Mg substituting for In (MgIn) in In2Ga5Sb7 (P1, no. 1) (1-in-4 replacement) was studied in hybrid DFT (HSE06) (remark: doubtful: the k-mesh, or the interpolation on it, may be too coarse), where its calculated widest gap near the Fermi level equals 0.669 eV. Within DFT (PBEsol), the ordered In0.5Al0.5Se (100) surface (P-1, no. 2) (9.9 Å slab) is found to have an ionization energy of 4.94 eV. Within DFT (PBEsol), Ba2Pd6GaAl (R-3, no. 148) (remark: without LO-TO splitting) is found to have a top optical phonon of 347 cm-1. Ti substituting for Al (site 2 of 2) in In3AlAs4 (Cm) (1 in 6) was studied in DFT (r2SCAN), where its substitution energy equals 0.46 eV. TaNbVW9 (Imm2, no. 44) was studied in DFT (PBEsol), where its bulk modulus equals 292 GPa. Cd6Zn6S9TeSe2 (P31m, no. 157) was studied in MACE-MPA-0 (machine-learned potential), where its shear modulus (Hill average) equals 19.86 GPa, its Young's modulus (Hill average) equals 52.96 GPa, its highest zone-centre vibration of the computed cell equals 302.2 cm⁻¹, its energy of mixing from Cd2Zn2S3Se and Cd2Zn2S3Te in the P3m1 structure equals 0.697 meV/atom, its Poisson's ratio (Hill average) equals 0.333 and its longitudinal speed of sound in a polycrystal equals 4.146 km/s. Within DFT (r2SCAN), La4AlGa3O12 (P-1, no. 2) is found to have a volume of 11.6 Å³/atom. The (100) surface of Na2InGaSe4 (I-4) (16.8 Å film) was studied in hybrid DFT (HSE06), where its calculated band gap equals 2.30 eV. Within DFT (PBEsol), the (110) surface of ZrCuGa (F-43m) (6.3 Å film) is found to have a surface energy of 2.10 J/m2. As substituting for Te (AsTe) (site 1 of 7) in ordered WS0.25Te1.75 (P3m1, no. 156) (1-in-28 replacement) was studied in SevenNet-l3i5 (machine-learned potential) (remark: doubtful: it includes the strain energy of another functional's geometry), where its substitution energy equals 0.05 eV. Within DFT (r2SCAN), In substituting for Ge (InGe) in post-perovskite MgGeO3 (Cmcm, no. 63) (25% In doping) is found to have a net spin moment of the cell of 1 μB and a largest spin moment on one atom of 0.214 μB. the Ca5LaN4 (100) surface (C2/m, no. 12) (7.6 Å slab) was studied in hybrid DFT (HSE06) (remark: doubtful: it includes the strain energy of another functional's geometry), where its surface energy equals 0.61 J/m2. Within DFT (r2SCAN), Cr substituting for Nb (CrNb) in HfNb2Mo (P4/mmm, no. 123) (1-in-16 replacement) is found to have a lattice constant a of 3.239 Å, a lattice constant c of 6.905 Å, a mean distance from the doped site to its 13 nearest neighbours of 2.957 Å and a change in volume per atom of -1.216 %. Cd6TeSe5 (P1, no. 1) was studied in bond-order (force field), where its transverse speed of sound in a polycrystal equals 1.780 km/s and its elastic Debye temperature equals 201.8 K. Within HISS, a sheet of CoSeBr (C2/m) (4 layers) is found to have a calculated smallest direct gap of 2.425 eV and a hole mass (harmonic mean over directions) of 2.169 m_e. A neutral H interstitial in Sn2GeS2Se4 (P3m1) (36-atom cell) was studied in HSE06+D3(BJ), where its calculated widest gap near the Fermi level equals 0.251 eV and its calculated gap between filled and empty levels equals 0.000 eV.